At the r²SCAN level, an O atom (bonded to 2 In, 1 Ga and 1 Zn; 2.95 Å from the defect) at interstitial H (charge +1; as a hydroxyl; nearest metals Ga at 2.5 Å, Zn at 2.7 Å, Zn at 2.7 Å, In at 2.8 Å and Zn at 2.8 Å) in amorphous InGaZnO4 quenched at 3 K/ps (remark: such values missed their lab check; a learned potential made the glass) shows a ¹⁷O quadrupolar coupling constant C_Q of 4.22 MHz and an electric-field-gradient (EFG) asymmetry η of 0.37.
According to LAK on r²SCAN geometries, an O atom (neighbours Ga at 1.86 Å (which has 3 O), Zn at 1.89 Å (3 O), In at 2.11 Å (5 O); 2.09 Å from the defect) at an O vacancy holding one H (charge +1; as H on metal; the missing O was bonded to 2 In, 1 Ga and 1 Zn; nearest metals Ga at 1.8 Å, In at 2.1 Å, Zn at 2.5 Å, In at 2.5 Å and In at 3.6 Å) in amorphous In-Ga-Zn oxide (In:Ga:Zn = 2:3:1) (remark: such values missed their lab check; a learned potential made the glass) has a ¹⁷O quadrupolar coupling constant C_Q of 4.87 MHz and an electric-field-gradient (EFG) asymmetry η of 0.23.